First-principles data

Experimentally, YbAs (Fm-3m) has an ordered moment of 0.82 μB (for Yb).
Q: What does AM05 give for YbAs [Fm-3m]?
A: The spin moment of Yb is 0.00 μB.